First-principles data

B4 C1 Hg3 N1 Ti5 (P3m1) / PBEsol / mass density 8.83 g/cm³ / energy above the convex hull of competing phases 30 meV atom⁻¹ / density of states at the Fermi level 0.38 per eV per atom